Q: What does HSE06-D3(BJ)//r2SCAN+rVV10 give for H2 adsorbed on amorphous SiO2 with 4.1 OH per nm², carrying the product of O-H* + Ru(acac)2(CO)2 → O-Ru(acac)(CO)2* + Hacac (cell footprint 1.45 nm²) (remark: not checked against measurements; one patch of a glass that a learned potential made; the precursor's own reaction is doubtful; the slab has a lower form)?
A: The molecular adsorption energy (negative if bound) is -0.69 eV.

Q: What does r2SCAN+rVV10 give for the reaction C4H9S* + H2 → BuSH + H* at a full inhibitor layer of butanethiol (bound by BuSH + OH* → C4H9S* + H2O; 4.1 per nm²) on amorphous MoO₃ slab with a surface OH density of 4.1 per nm², modeling the native oxide on molybdenum (cell footprint 1.46 nm²) (remark: one patch of a glass that a learned potential made)?
A: The H-S distance at the transition state (a bond that the reaction forms) is 1.89 Å, the H-Mo distance at the transition state (a bond that the reaction forms) is 2.06 Å, the H-H distance at the transition state (a bond that the reaction breaks) is 0.83 Å, the S-Mo distance at the transition state (a bond that the reaction breaks, shorter of two) is 2.60 Å, the S-Mo distance at the transition state (a bond that the reaction breaks, longer of two) is 3.82 Å and the lower bound on the transition state's imaginary frequency is 205 cm-1.

Task: estimate the transition-state theory on optB88-vdW//r2SCAN+rVV10 result for the reaction O-H* + HfCl4 → O-HfCl3* + HCl at a full inhibitor layer of (dimethylamino)trimethylsilane (bound by SiMe3(NMe2) + H* → SiC3H9* + C2H7N; 2.8 per nm²) on hydroxylated w-ZnO(0001) with 5.6 bridging OH nm⁻² (lateral cell area 1.44 nm², under 10 Pa of gas) (remark: not checked against measurements; a surface atom is drawn up, over an unknown barrier; from a constrained structure, not a true saddle; other bonds change too; the polar slab has an unscreened field; the top may be a constrained point on the way into the layer; with estimated vibrations).
Answer: log10 of the net rate per site in s⁻¹, ignoring competing reactions (150 °C) -5.0, log10 of the net rate per site in s⁻¹, ignoring competing reactions (250 °C) -4.2 and log10 of the net rate per site in s⁻¹, ignoring competing reactions (350 °C) -3.6

Task: estimate the optB88-vdW//r2SCAN+rVV10 result for the reaction [C5H8N]* + Ru(tmm)(CO)3 → [C5H8N]Ru(tmm)(CO)2* + CO (Ru(tmm)(CO)3 = tricarbonyl(trimethylenemethane)ruthenium) at a full inhibitor layer of pentanenitrile (bound by BuCN → C5H8N* + ½ H2; 2.8 per nm²), less one molecule per cell, on bare TiN(100) surface (cell footprint 1.78 nm²) (remark: not checked against measurements; a higher saddle may lie on the way; an unconfirmed saddle).
Answer: transition-state energy (relative to the separated reactants) 0.80 eV and activation barrier (from the adsorbed state) 2.06 eV

Task: estimate the transition-state theory on rev-vdW-DF2//r2SCAN+rVV10 result for the reaction F* + Hf(NEtMe)4 → NEtMe* + HfF(NEtMe)3 (Hf(NEtMe)4 = tetrakis(ethylmethylamido)hafnium) on amorphous Si3N4 with 4.3 F and 4.3 NH per nm² (1.16 nm² cell, gas at 10 Pa) (remark: this method missed its lab check on sticking probabilities; crowded by its periodic images; its edge-sharing tetrahedra may be unusually reactive; one patch of a glass that a learned potential made; the slab has a lower form; with estimated vibrations).
Answer: log10 of the rate constant of the reaction from the adsorbed state in s⁻¹ (250 °C) 3.4

Task: estimate the optB88-vdW//r2SCAN+rVV10 result for tricarbonyl(trimethylenemethane)ruthenium adsorbed on a full inhibitor layer of butanethiol (bound by BuSH + NH2* → C4H9S* + NH3; 3.4 per nm²) on Si(100)-2×1 fully covered by H–Si–Si–NH₂ dimers with the same orientation along the row (cell footprint 1.18 nm²) (remark: not checked against measurements).
Answer: molecular adsorption energy (negative if bound) -0.61 eV

Task: estimate the HSE06-D3(BJ)//r2SCAN+rVV10 result for the reaction Hf(NMe2)4 → HfC8H24N4(H)* (in which the surface's O-H bond parts, with what it took from the surface in brackets; Hf(NMe2)4 = tetrakis(dimethylamido)hafnium) at a full inhibitor layer of HCOOH (bound by HCOOH + OH* → CHO2* + H2O; 6.7 per nm²), less one molecule per cell, on non-crystalline HfO₂ with 6.7 surface OH groups per square nanometer (cell footprint 1.19 nm²) (remark: not checked against measurements; an unconfirmed saddle; one patch of a glass that a learned potential made).
Answer: transition-state energy (relative to the separated reactants) -0.15 eV and activation barrier (from the adsorbed state) 1.14 eV

Task: estimate the transition-state theory on r2SCAN+rVV10 result for MoCl5 adsorbed on a full inhibitor layer of butyltrihydroxysilane (bound by Si(nBu)(OH)3 → SiC4H11O3* + ½ H2; 5.2 per nm²), less one molecule per cell, on bare Mo(110) surface (cell footprint 1.54 nm²) (remark: not checked against measurements; each molecule is taken to wait as the bound ion; the adsorbed precursor is ionized, so this holds only at about one per cell; the reference layer relaxed to a lower form; with estimated vibrations).
Answer: Arrhenius activation energy of molecular desorption (400 °C) 1.91 eV, log10 of the prefactor of molecular desorption in s⁻¹ (400 °C) 16.8, log10 of the rate constant of molecular desorption in s⁻¹ (250 °C) -1.6, log10 of the rate constant of molecular desorption in s⁻¹ (400 °C) 2.6 and log10 of the rate constant of molecular desorption in s⁻¹ (550 °C) 5.2